Relaxed structures from a DFT study of perovskite BaTiO3 with 1 Y for Ti and 1 interstitial H in 8 formula units; lowest arrangement found, stress-free

They can include metastable forms, forms that only their symmetry keeps from distorting, and reference structures, such as a clean host or a free molecule. Many lattices were held, and may come from another functional. Learned potentials proposed many of the starting structures, and made any amorphous part.

A crystal, started in the perovskite structure (8 Ba, 1 H, 24 O, 7 Ti and 1 Y atoms), loosely relaxed in PBEsol with the lattice free:
41
Lattice="8.0312 0.0051 0.0158 0.005 8.1965 0.0148 0.0157 0.0148 8.1266" pbc="T T T"
O 5.961 2.065 0.037
Ba 3.98 0.007 0.058
Ba 7.995 0.012 0.05
Ba 0.023 4.193 0.079
Ba 3.964 4.247 0.083
O 2.164 2.157 0.161
O 1.999 0.08 2.017
Ti 1.885 1.945 2.043
O 8.03 2.07 1.989
Ti 5.938 2.229 1.991
O 6.04 4.063 2.012
O 2.008 4.275 2.023
O 0.015 6.186 2.014
O 4.064 6.2 2.004
O 6.047 8.146 2.03
O 4.133 2.065 2.12
Ti 1.912 6.11 2.123
Ti 5.979 6.313 2.127
O 1.996 2.174 3.89
O 6.122 2.068 4.015
O 2.011 6.219 3.978
O 6.041 6.154 4.001
Ba 7.985 0.017 4.126
Ba 8.014 4.18 4.108
Ba 3.958 4.275 4.066
Ba 3.948 8.101 4.074
H 5.205 2.033 4.425
O 4.286 2.034 5.785
O 7.922 2.025 6.13
Y 2.084 2.105 6.091
O 2.076 4.311 6.072
O 0.038 6.167 6.085
O 4.114 6.16 6.115
O 2.082 8.089 6.063
O 6.089 4.091 6.174
Ti 1.91 6.202 6.23
Ti 5.971 6.297 6.244
O 6.069 8.117 6.154
Ti 6.1 2.266 6.325
O 2.007 6.236 8.111
O 6.075 6.167 8.125

A crystal, started in the perovskite structure (8 Ba, 1 H, 24 O, 7 Ti and 1 Y atoms), relaxed in r2SCAN+rVV10 with the lattice free:
41
Lattice="8.2514 -0.0098 0.0194 -0.0099 8.0508 0.0126 0.0194 0.0126 8.15" pbc="T T T"
Ba 4.175 4.025 0.028
Ba 8.221 4.011 0.041
Ba 4.191 8.001 0.033
O 1.964 6.157 0.143
Ba 8.19 8.013 0.055
Ti 2.187 1.936 1.943
O 6.121 0.043 1.979
O 4.008 2.022 1.978
O 8.104 2.025 2.006
O 2.014 4.022 1.984
O 6.104 4.035 1.995
Ti 2.177 5.919 2.028
O 4.031 6.029 2.016
O 8.067 6.021 2.009
O 2.008 0.124 2.071
Ti 6.277 1.962 2.095
Ti 6.249 5.937 2.101
O 1.946 6.048 3.876
O 6.117 2.024 3.972
O 2.017 2.091 3.992
O 6.127 6.032 3.96
Ba 4.169 3.997 4.088
Ba 8.228 3.986 4.095
Ba 4.241 8.001 4.063
Ba 8.096 7.967 4.059
H 1.989 1.18 4.346
O 1.973 0.258 5.831
O 6.134 0.091 6.09
O 8.098 2.043 6.129
O 4.038 2.06 6.149
O 1.968 3.902 6.093
O 6.133 4.052 6.086
Y 2.031 6.102 6.084
O 4.245 6.086 6.062
O 8.039 6.087 6.076
Ti 6.288 1.954 6.222
Ti 6.16 5.933 6.225
Ti 2.214 2.079 6.296
O 2.027 1.988 8.15
O 6.138 2.047 8.104
O 6.136 6.032 8.109

A crystal, started in the perovskite structure (8 Ba, 1 H, 24 O, 7 Ti and 1 Y atoms), relaxed in LDA with the lattice free:
41
Lattice="8.1296 0.0122 0.0163 0.0116 7.937 0.0137 0.0164 0.0137 8.0353" pbc="T T T"
Ba 4.109 4.017 0.036
Ba 8.116 3.996 0.047
Ba 4.167 7.936 0.028
Ba 8.074 7.932 0.05
O 1.939 5.996 0.131
O 6.032 0.036 1.944
Ti 2.146 2.037 1.929
O 3.973 1.981 1.949
O 1.991 3.861 1.92
Ti 6.175 1.99 2.048
O 8.004 1.995 1.97
O 6.023 3.984 1.974
O 4 5.976 1.993
O 7.983 5.967 1.987
Ti 2.144 6.076 2.011
O 1.974 0.016 2.074
Ti 6.162 5.917 2.065
O 1.929 5.805 3.827
O 1.987 2.045 3.93
O 6.036 2.008 3.936
O 6.052 5.972 3.927
Ba 4.098 3.98 4.017
Ba 8.12 3.959 4.025
Ba 4.218 7.943 4.018
Ba 7.981 7.897 3.997
H 1.961 1.121 4.342
O 1.954 0.245 5.644
O 6.045 0.099 6.011
O 8.009 2.03 6.049
O 1.939 3.848 6.031
O 6.053 4.004 5.992
Y 2.016 6.023 5.993
O 4.191 6.027 5.974
O 7.942 6.038 5.983
O 3.992 2.04 6.061
Ti 6.194 1.972 6.115
Ti 6.083 5.888 6.117
Ti 2.166 2.051 6.204
O 1.996 1.87 8.032
O 6.049 2.041 8.001
O 6.062 5.962 8.006

A crystal, started in the perovskite structure (8 Ba, 1 H, 24 O, 7 Ti and 1 Y atoms), relaxed in PBEsol with the lattice free:
41
Lattice="8.2537 0.0215 0.021 0.0207 7.9897 0.0217 0.021 0.0217 8.1182" pbc="T T T"
Ba 4.222 0.037 0.03
Ba 4.197 4.09 0.033
Ba 8.195 0.05 0.054
Ba 8.248 4.077 0.057
O 1.973 6.073 0.141
Ti 2.208 2.086 1.943
O 2.024 3.903 1.932
O 6.117 0.032 1.965
O 4.028 2.016 1.966
O 8.102 2.034 1.995
O 6.113 4.019 1.994
O 4.053 6.041 2.019
O 8.093 6.032 2.017
Ti 2.203 6.154 2.04
O 2.003 0.04 2.103
Ti 6.282 2.077 2.088
Ti 6.277 6.038 2.11
O 1.969 5.869 3.87
O 6.124 2.027 3.966
O 2.022 2.093 3.964
O 6.151 6.037 3.963
Ba 4.275 0.041 4.054
Ba 8.251 4.036 4.086
Ba 4.189 4.052 4.072
Ba 8.116 8 4.063
H 1.996 1.17 4.356
O 1.981 0.266 5.715
O 4.262 6.029 6.044
O 6.133 0.047 6.07
O 8.108 2.045 6.113
O 4.049 2.056 6.13
O 1.969 3.885 6.109
O 6.15 3.999 6.058
O 8.072 6.043 6.051
Y 2.058 6.081 6.061
Ti 6.301 2.116 6.203
Ti 6.189 6.099 6.211
Ti 2.229 2.082 6.279
O 2.037 1.902 8.117
O 6.143 2.06 8.078
O 6.166 6.032 8.085
